Computed values

## Sn5Si3 (P-43m)
DFT-PBEsol results
G_H: 32.24 GPa
Young's modulus (Voigt–Reuss–Hill average): 80.93 GPa
highest Γ-point phonon frequency of the simulation cell: 326.0 cm⁻¹
mixing energy relative to Si and Sn in the Fd-3m structure: 133.2 meV per atom

## Cs3RbBr2I2 (R-3m)
PET-MAD-S 1.6 (machine-learned potential) results
G_H: 5.00 GPa
Young's modulus (Voigt–Reuss–Hill average): 12.83 GPa
elastic stiffness c11: 16.39 GPa
elastic stiffness c12: 4.73 GPa
elastic stiffness c13: 8.41 GPa
elastic stiffness c33: 12.19 GPa

## Co2Ir2C (P4/mmm)
PET-OMat-S (machine-learned potential) results
G_H: 75.70 GPa
Young's modulus (Voigt–Reuss–Hill average): 205.0 GPa
highest Γ-point phonon frequency of the simulation cell: 602.6 cm⁻¹

## Ti2HfCN2 (Imm2)
SevenNet-0 (machine-learned potential) results
G_H: 136.3 GPa
Young's modulus (Voigt–Reuss–Hill average): 348.9 GPa
Poisson's ratio (Voigt–Reuss–Hill average): 0.280
speed of sound (longitudinal, polycrystalline): 7.371 km/s
v_t (polycrystal): 4.075 km/s
Θ_D (elastic): 615.4 K

## Cd4S3O (Pm-3m)
MACE-MPA-0 (machine-learned potential) results
G_H: 31.63 GPa
Young's modulus (Voigt–Reuss–Hill average): 84.22 GPa
highest Γ-point phonon frequency of the simulation cell: 270.1 cm⁻¹
Poisson's ratio (Voigt–Reuss–Hill average): 0.332
speed of sound (longitudinal, polycrystalline): 4.521 km/s
v_t (polycrystal): 2.270 km/s

## La2PtAlSi2 (Imm2)
MACE-MPA-0 (machine-learned potential) results
G_H: 44.48 GPa
Young's modulus (Voigt–Reuss–Hill average): 112.9 GPa

## HfTiN2 (P2/m)
PET-OMat-S (machine-learned potential) results
G_H: 142.5 GPa
Young's modulus (Voigt–Reuss–Hill average): 359.9 GPa
Poisson's ratio (Voigt–Reuss–Hill average): 0.263
speed of sound (longitudinal, polycrystalline): 6.715 km/s
v_t (polycrystal): 3.808 km/s
Θ_D (elastic): 571.2 K

## RhCuAl2 (C2/m)
PET-MAD-S 1.6 (machine-learned potential) results
G_H: 51.86 GPa
Young's modulus (Voigt–Reuss–Hill average): 138.0 GPa
Poisson's ratio (Voigt–Reuss–Hill average): 0.330
speed of sound (longitudinal, polycrystalline): 5.510 km/s
v_t (polycrystal): 2.773 km/s
Θ_D (elastic): 388.2 K

## ZrTaVSi6 (P2)
MACE-MPA-0 (machine-learned potential) results
G_H: 122.6 GPa
Young's modulus (Voigt–Reuss–Hill average): 302.1 GPa
highest Γ-point phonon frequency of the simulation cell: 390.9 cm⁻¹
mixing energy relative to ZrTa2Si6 and ZrV2Si6 in the C222 structure: 6.279 meV per atom
Poisson's ratio (Voigt–Reuss–Hill average): 0.232
speed of sound (longitudinal, polycrystalline): 7.499 km/s

## CdHgSTe (P3m1)
DFT-PBEsol results
remark: doubtful
G_H: 12.85 GPa
Young's modulus (Voigt–Reuss–Hill average): 35.42 GPa
elastic stiffness c11: 65.46 GPa
elastic stiffness c12: 43.51 GPa
elastic stiffness c13: 34.58 GPa
elastic stiffness c33: 81.03 GPa

## Ca2ZnSn (Amm2)
DFT (LDA) results
remark: doubtful: it relaxed to a cell whose proportions differ from the given one's by over 8%
G_H: 24.22 GPa
Young's modulus (Voigt–Reuss–Hill average): 60.60 GPa
Poisson's ratio (Voigt–Reuss–Hill average): 0.251
speed of sound (longitudinal, polycrystalline): 4.132 km/s
v_t (polycrystal): 2.382 km/s
Θ_D (elastic): 266.8 K

## Hf2ZrCN2 (Pm)
PET-OMat-S (machine-learned potential) results
G_H: 151.7 GPa
Young's modulus (Voigt–Reuss–Hill average): 375.8 GPa
highest Γ-point phonon frequency of the simulation cell: 612.8 cm⁻¹
mixing energy relative to Hf3CN2 and Zr3CN2 in the P21/m structure: -0.562 meV per atom
Poisson's ratio (Voigt–Reuss–Hill average): 0.239
speed of sound (longitudinal, polycrystalline): 6.299 km/s